First-principles data

Calculations on a Cd substitutional on In in hexagonal Pd$_2$InGa (space group P6$_3$/mmc, #194) (1 in every 8 substituted) with DFT-r2SCAN yield a unit-cell parameter a of 4.170 Å, a lattice parameter c of 9.115 Å, a mean dopant–neighbour distance over the 14 closest atoms of 3.063 Å and a ΔV/V (per-atom volumes) of 0.084 %.
Calculations on monoclinic Ti$_2$NiAs (space group P2$_1$/m, #11) with SCAN+rVV10 yield a calculated E$_{gap}$ of 0.00 eV.
With DFT (LDA), we obtain for a N substitutional on S (site 5 of 7) in monoclinic W$_3$Mo$_2$S$_7$Se$_3$ (space group Cm, #8) (1 in every 14 substituted) a calculated largest gap near E$_F$ of 0.583 eV and a calculated occupied-unoccupied gap of 0.000 eV.
Calculations on a (110)-oriented surface of cubic YRuRhSn (space group F$\bar{4}$3m, #216) (9.2 Å thick layer) with DFT-r2SCAN yield a γ$_{surf}$ of 1.46 J/m².
With r2SCAN+D3(BJ), we obtain for an As substitutional on Bi in tetradymite (Bi$_2$Te$_2$S) (space group R$\bar{3}$m, #166) (1 in every 14 substituted) a unit-cell parameter a of 4.237 Å, a lattice parameter c of 30.45 Å, a mean dopant–neighbour distance over the 6 closest atoms of 2.952 Å and a ΔV/V (per-atom volumes) of -0.911 %.
Calculations on a neutral vacant Ca site in tetragonal Ca$_3$Pd$_4$Al$_4$ (space group I$\bar{4}$2m, #121) (supercell of 33 atoms) with DFT-r2SCAN yield an avg. 1NN radial relaxation around the defect (+ outward, − inward) of 0.005 Å and a largest atomic shift in the host crystal of 0.513 Å.
Calculations on a (100)-oriented surface of tetragonal LaIr$_2$Al$_2$ (space group P4/nmm, #129) (6.4 Å thick layer) with DFT-HSE06 yield a calculated E$_{gap}$ of 0.00 eV.
Calculations on monoclinic Y$_5$ScSb$_6$ (space group C2/m, #12) with HSE12s yield a N(E) within ~0.4 eV of E$_F$ of 0.097 states/eV per atom.
Calculations on Hf substituting for Sc in ScAgZn2 (space group Fm-3m) (1 in 8) with optB88-vdW yield a N(E) within ~0.4 eV of E$_F$ of 0.383 states/eV per atom.
Calculations on a 2D sheet of monoclinic V$_2$CrS$_6$ (space group C2/m, #12) (2-layer slab) with DFT-r2SCAN (remark: doubtful: the cells may differ in a second way, such as a distortion that only some of them made, so their differences needn't come from the stated change) yield a net magnetic moment μ of 0.45 μB/atom.
With BEEF-vdW, we obtain for Au substituting for Zn (site 2 of 2) in Zn3Ta2O8 (space group C2/c) (1 in 6) (remark: doubtful: it includes the strain energy of another functional's geometry) a substitution energy of 4.67 eV.
With DFT-r2SCAN, we obtain for a Ga substitutional on Se in monoclinic silver selenite (space group P2$_1$/c, #14) (1 in every 8 substituted) a substitution energy of -0.54 eV.
Calculations on orthorhombic SnGe$_4$ (space group Imma, #74) with r2SCAN+SOC yield a N(E) within ~0.4 eV of E$_F$ of 0.045 states/eV per atom.
With DFT-HSE06, we obtain for the (100) surface of FePt2Ga (space group I4/mmm) (7.8 Å film) (remark: doubtful: it includes the strain energy of another functional's geometry) a γ$_{surf}$ of 1.78 J/m².
With r2SCAN+D4, we obtain for a (101)-oriented surface of tetragonal Au$_4$Cu (space group I4/mmm, #139) (11.3 Å thick layer) a N(E) within ~0.2 eV of E$_F$ of 0.282 states/eV per atom.
Calculations on TaPtSi (space group Pnma) with LAK (remark: doubtful: it includes the strain energy of another functional's geometry) yield a heat of formation of -0.72 eV atom⁻¹.